DFT results

| Formula | System | Theory | Remark | Result |
|---|---|---|---|---|
| Si2N2O in non-crystalline form | reaction Si-N + HBr → Si-Br + H-N of one molecule with one Si-N bond, at one 1.73 Å bond picked for a low transition state, with the attacked Si bonded to 1 O and 3 N, and the leaving N to 3 Si at angles of 93° and 156° to the bond | rev-vdW-DF2 on r²SCAN+rVV10 geometries | barely checked against measurements; a learned potential made the glass; probably about 0.2 eV too low, to judge by coupled cluster on molecules; the highest of 2 saddles; the attacked bond doesn't fully break; a higher saddle may lie on the way | TS energy (relative to the isolated molecule and bare glass) 1.14 eV; transition-state energy above the molecule's lowest state beside the bond 0.48 eV |
| amorphous SiO2 with 4.1×10¹⁴ OH/cm² | reaction O-H* + Hf(MeCp)2Me(OMe) → O-Hf(MeCp)2Me* + MeOH (Hf(MeCp)2Me(OMe) = methoxo(methyl)bis(methylcyclopentadienyl)hafnium) at a full inhibitor layer of (dimethylamino)trimethylsilane (bound by SiMe3(NMe2) + H* → SiC3H9* + C2H7N; 2.8 per nm²), less one molecule per cell,, 1.45 nm² cell | r²SCAN+rVV10 | not checked against measurements; an unconfirmed saddle; one patch of a glass that a learned potential made; the slab has a lower form | TS energy relative to separated reactants -0.26 eV; activation barrier from the adsorbed state 0.73 eV; TS energy on the inhibited surface relative to that on the uninhibited surface, each at its best site 0.54 eV |
| amorphous Ta2O5 with 4.7 OH per nm² | reaction O-H* + MoO2Cl2 → O-MoOCl2(OH)* at a full inhibitor layer of aniline (bound by aniline + OH* → C6H6N* + H2O; 3.9 per nm²), less one molecule per cell,, 1.27 nm² cell | r²SCAN+rVV10 | not checked against measurements; an unconfirmed saddle; one patch of a glass that a learned potential made; the slab has a lower form | TS energy relative to separated reactants 0.29 eV; activation barrier from the adsorbed state 0.95 eV; TS energy on the inhibited surface relative to that on the uninhibited surface, each at its best site 1.94 eV |
| bare Mo(110) | reaction Mo(MeCp)(CO)2(NO) → O* + C8H7MoNO2* (Mo(MeCp)(CO)2(NO) = dicarbonyl(methylcyclopentadienyl)(nitrosyl)molybdenum) at a full inhibitor layer of (dimethylamino)trimethylsilane (bound by SiMe3(NMe2) → SiC5H14N* + ½ H2; 2.0 per nm²), 1.54 nm² cell | optB88-vdW//r²SCAN+rVV10 | not checked against measurements; the inhibitors move aside, over an unknown barrier; the top may be a constrained point on the way into the layer | TS energy relative to separated reactants -0.30 eV; TS energy on the inhibited surface relative to that on the uninhibited surface, each at its best site 5.68 eV |
| amorphous HfO2 with 6.7×10¹⁴ OH/cm² | reaction O-H* + Hf(MeCp)2Me2 → O-Hf(MeCp)2Me* + CH4 (Hf(MeCp)2Me2 = dimethylbis(methylcyclopentadienyl)hafnium) at a full inhibitor layer of butanethiol (bound by BuSH + OH* → C4H9S* + H2O; 3.3 per nm²), less one molecule per cell,, 1.19 nm² cell | HSE06-D3(BJ)//r²SCAN+rVV10 | not checked against measurements; one patch of a glass that a learned potential made | TS energy relative to separated reactants -0.53 eV; activation barrier from the adsorbed state 0.46 eV; TS energy on the inhibited surface relative to that on the uninhibited surface, each at its best site 0.10 eV; ΔE, separated reactants → adsorbed products -2.71 eV; overall energy change of reaction from isolated reactants to isolated products -2.68 eV |
| amorphous SiO2 with one OH group to six Si (modelled as Si36O75H6) | reaction Si-OH + HF → Si-F + H2O of one molecule with one Si-OH bond, mean over 3 typical bonds | r²SCAN+rVV10 | barely checked against measurements; the glass is a bond-switching model; probably about 0.2 eV too low, to judge by coupled cluster on molecules; at some sites a higher saddle may lie on the way | TS energy (relative to the isolated molecule and bare glass) 0.59 eV; transition-state energy above the molecule's lowest state beside the bond 1.14 eV |
| clean (110) surface of tungsten | reaction Ru(tmm)(CO)3 → C7H5O3Ru* + H* (by C-H scission; Ru(tmm)(CO)3 = tricarbonyl(trimethylenemethane)ruthenium) at a full inhibitor layer of trimethoxy(propyl)silane (bound by Si(nPr)(OMe)3 → SiC5H13O2* + CH2O* + ½ H2; 2.0 per nm²), 1.48 nm² cell | r²SCAN+rVV10 | not checked against measurements; an unconfirmed saddle; the inhibitors move aside, over an unknown barrier | TS energy relative to separated reactants 1.35 eV; activation barrier from the adsorbed state 2.03 eV; TS energy on the inhibited surface relative to that on the uninhibited surface, each at its best site 7.13 eV |
| clean (0001) surface of ruthenium | reaction [C3H9OSi]* + Hf(NMe2)4 → NMe2* + [C3H9OSi]Hf(NMe2)3* (Hf(NMe2)4 = tetrakis(dimethylamido)hafnium) at a full inhibitor layer of methoxytrimethylsilane (bound by SiMe3(OMe) → SiC4H11O* + ½ H2; 2.5 per nm²), less one molecule per cell,, 1.57 nm² cell | rev-vdW-DF2//r²SCAN+rVV10 | not checked against measurements; from a constrained structure, not a true saddle | TS energy relative to separated reactants 0.34 eV; activation barrier from the adsorbed state 1.27 eV |
| bare Si(100), with buckled dimers (p(2×2)) | reaction Si3H8 → Si2H5* + SiH3*, 1.18 nm² cell | r²SCAN+rVV10 | this method missed its lab check on barriers; a higher saddle may lie on the way; a lower path may exist | TS energy relative to separated reactants -0.79 eV; largest on-path barrier, referenced to a local minimum along the path 1.67 eV |
| amorphous TiO2 with 4.1×10¹⁴ OH/cm² | reaction [C5H7O2]* + Hf(NMe2)4 → NMe2* + [C5H7O2]Hf(NMe2)3* (Hf(NMe2)4 = tetrakis(dimethylamido)hafnium) at a full inhibitor layer of acetylacetone (enol) (bound by Hacac + OH* → C5H7O2* + H2O; 2.0 per nm²), less one molecule per cell,, 1.46 nm² cell | HSE06-D3(BJ)//r²SCAN+rVV10 | not checked against measurements; from a constrained structure, not a true saddle; one patch of a glass that a learned potential made | TS energy relative to separated reactants -0.39 eV; activation barrier from the adsorbed state 1.48 eV |
| methylated silica glass (SiCOH) with three Si atoms per methyl group (simulation cell Si30C10O55H30) | reaction Si-CH3 + H2O → Si-OH + CH4 of one molecule with one Si-CH3 bond, mean over 3 typical bonds | r²SCAN+rVV10 | barely checked against measurements; the glass is a bond-switching model; probably about 0.2 eV too low, to judge by coupled cluster on molecules | TS energy (relative to the isolated molecule and bare glass) 1.71 eV; transition-state energy above the molecule's lowest state beside the bond 2.13 eV |
| PSG with a 1:8 P:Si atomic ratio (modeled as Si32P4O74) | reaction P=O + H2O → P(OH)-OH of one molecule with one P=O bond, at one 1.45 Å bond picked for a low transition state, with the attacked P bonded to 4 O, and the double bond's O to 1 P | r²SCAN on r²SCAN+rVV10 geometries | barely checked against measurements; the glass is a bond-switching model; probably about 0.2 eV too low, to judge by coupled cluster on molecules | TS energy (relative to the isolated molecule and bare glass) 0.90 eV; transition-state energy above the molecule's lowest state beside the bond 1.28 eV |
| amorphous SiBCN with 8% H (modelled as Si28B24N54C8H10) | reaction Si-C + H2 → Si-H + H-C of one molecule with one Si-C bond, at one 1.82 Å bond picked for a low transition state, with the attacked Si bonded to 3 N and 1 C, and the leaving C to 1 B and 2 Si at angles of 106° and 133° to the bond | rev-vdW-DF2 on r²SCAN+rVV10 geometries | barely checked against measurements; the glass is a bond-switching model; other bonds change too; this glass's gap and easiest reactions may be those of defects; probably about 0.2 eV too low, to judge by coupled cluster on molecules; the attacked bond doesn't fully break; counted from a lower form of the glass | TS energy (relative to the isolated molecule and bare glass) 1.35 eV |
| amorphous Si3N4 with 4.3×10¹⁴ cm⁻² NH2 and 4.3×10¹⁴ cm⁻² NH | reaction N-H* + HfCl4 → N-HfCl3* + HCl at a full inhibitor layer of 1,2-ethanedithiol (bound by ethanedithiol + NH2* → C2H5S2* + NH3; 3.4 per nm²), less one molecule per cell,, 1.16 nm² cell | r²SCAN+rVV10 | not checked against measurements; a lower path may exist; an unconfirmed saddle; its edge-sharing tetrahedra may be unusually reactive; one patch of a glass that a learned potential made; the reference layer relaxed to a lower form; the slab has a lower form | TS energy relative to separated reactants 0.39 eV; activation barrier from the adsorbed state 1.63 eV; TS energy on the inhibited surface relative to that on the uninhibited surface, each at its best site 1.68 eV |
| amorphous Al2O3 with 7.2×10¹⁴ OH/cm² | reaction [C6H5S]* + Mo(CO)6 → [C6H5S]Mo(CO)5* + CO at a full inhibitor layer of benzenethiol (bound by PhSH + OH* → C6H5S* + H2O; 2.7 per nm²), less one molecule per cell,, 1.11 nm² cell | ωB97M-V//r²SCAN+rVV10 | not checked against measurements; one patch of a glass that a learned potential made; the slab has a lower form | TS energy relative to separated reactants 0.26 eV; activation barrier from the adsorbed state 0.98 eV; ΔE, separated reactants → adsorbed products -0.49 eV; overall energy change of reaction from isolated reactants to isolated products -0.32 eV |
| porous OSG (SiCOH) with CH3/Si = 2/3 (Si27C18O45H54 cell) | reaction Si-O + HCl → Si-Cl + H-O of one molecule with one Si-O bond, lowest found in a search over such bonds | r²SCAN on r²SCAN+rVV10 geometries | barely checked against measurements; the glass is a bond-switching model; probably about 0.2 eV too low, to judge by coupled cluster on molecules; a higher saddle may lie on the way | TS energy (relative to the isolated molecule and bare glass) 1.05 eV |
| Zn2SiO4 in non-crystalline form | reaction Si-O + H2O → Si-OH + H-O of one molecule with one Si-O bond, at one 1.66 Å bond picked as typical, with the attacked Si bonded to 4 O, and the leaving O to 2 Si and 1 Zn at angles of 120° and 121° to the bond | r²SCAN+rVV10 | barely checked against measurements; a learned potential made the glass; other bonds change too; probably about 0.2 eV too low, to judge by coupled cluster on molecules; the search is unsure in glasses with a metal; the highest of 2 saddles; includes a lasting rearrangement of the glass | TS energy (relative to the isolated molecule and bare glass) 1.41 eV |
| clean (111) surface of copper | reaction Hf(OtBu)4 → C16H35HfO4* + H* (by C-H scission; Hf(OtBu)4 = tetrakis(tert-butoxo)hafnium) at a full inhibitor layer of ethanol (bound by EtOH → C2H5O* + ½ H2; 4.7 per nm²), less one molecule per cell,, 1.48 nm² cell | optB88-vdW//r²SCAN+rVV10 | not checked against measurements; the inhibitors move aside, over an unknown barrier | TS energy relative to separated reactants 0.59 eV; activation barrier from the adsorbed state 1.84 eV; TS energy on the inhibited surface relative to that on the uninhibited surface, each at its best site 0.44 eV; ΔE, separated reactants → adsorbed products -0.04 eV |
| bare TiN(100) surface | reaction [C2H5O]* + Ru(PhEt)(Et-chd) → [C2H5O]Ru(PhEt)* + Et-chd (Ru(PhEt)(Et-chd) = (1-ethyl-1,4-cyclohexadiene)(ethylbenzene)ruthenium) at a full inhibitor layer of ethanol (bound by EtOH → C2H5O* + ½ H2; 6.7 per nm²), less one molecule per cell,, 1.78 nm² cell | r²SCAN+rVV10 | not checked against measurements; from a constrained structure, not a true saddle | TS energy relative to separated reactants 3.35 eV |
| Cu2O(100) with 5.6 bridging OH/nm² (model of native copper oxide) | reaction [C4H9S]* + HfCl4 → Cl* + [C4H9S]HfCl3 at a full inhibitor layer of butanethiol (bound by BuSH + OH* → C4H9S* + H2O; 5.6 per nm²), 1.43 nm² cell | optB88-vdW//r²SCAN+rVV10 | not checked against measurements; from a constrained structure, not a true saddle | TS energy relative to separated reactants 3.64 eV; activation barrier from the adsorbed state 4.08 eV |
| CoSi2(111) terminating in a Si-Co-Si sandwich layer, without adsorbates | reaction MoO2Cl2 → MoO2Cl* + Cl*, 1.10 nm² cell | rev-vdW-DF2//r²SCAN+rVV10 | r2SCAN+rVV10 missed its lab check on barriers; a higher saddle may lie on the way; other bonds change too | TS energy relative to separated reactants -2.55 eV |
| W native oxide, modeled as a-WO3 with 4.1 OH/nm² | reaction O-H* + Ru(tmm)(CO)3 → O-Ru(CO)3(tmm·H)* (Ru(tmm)(CO)3 = tricarbonyl(trimethylenemethane)ruthenium) at a full inhibitor layer of trimethoxy(propyl)silane (bound by Si(nPr)(OMe)3 + H* → SiC5H13O2* + CH4O; 2.0 per nm²), 1.46 nm² cell | rev-vdW-DF2//r²SCAN+rVV10 | not checked against measurements; a structure isn't fully relaxed; from a constrained structure, not a true saddle; one patch of a glass that a learned potential made; other bonds change too; the true top may be higher | TS energy relative to separated reactants 1.21 eV; activation barrier from the adsorbed state 1.70 eV; TS energy on the inhibited surface relative to that on the uninhibited surface, each at its best site 0.86 eV |